| Compound | Space group | Theory | Volume [Å^3/atom] |
|---|---|---|---|
| monoclinic Rb4Y2CdHfO8 | C2/m | r2SCAN+rVV10 | 16.1 |
| rhombohedral Al2Ti5N3 | R-3m | DFT-r2SCAN | 12.3 |